Simulation summary

Formula  Symmetry  System  Method  Result
In7GaP2As6  Pmm2  -1% biaxial strain in the (001) plane  PET-OMat-S (machine-learned potential)  strain-induced change in total energy 1.332 meV atom⁻¹; mean in-plane normal stress in the tension-positive convention -0.767 GPa
CSe₂ (carbon diselenide)  Pbcn, No. 60  -  HSE06+D3  calculated density 2.774 g/cm^3; average nearest-neighbor distance 1.687 Å; lattice constant a 6.345 Å; b 8.229 Å; c-axis length 7.793 Å; shortest C nearest-neighbor distance 1.687 Å
Mo4SiGe  Pmc21  -  r2SCAN meta-GGA  calculated energy band gap 0.00 eV
calcium manganese fluoride CaMnF₆  R3̄, No. 148  -  DFT (PBEsol)  net magnetization 0.38 Bohr magnetons per atom
C₄H₁₂I₄N₂  P1̄, No. 2  -  mTASK  calculated energy band gap 2.89 eV
B2PN  I-42d  -  HSE06 hybrid DFT  calculated energy band gap 3.33 eV
strontium tin titanium oxide SrSn₃Ti₄O₁₂  Amm2, No. 38  P = 12 GPa  DFT (PBEsol)  hole effective mass mh* harmonically averaged over directions 0.503 m₀
yttrium oxide Y₃O₂  R3̄m, No. 166  -  r2SCAN meta-GGA  volume 18.0 A^3/atom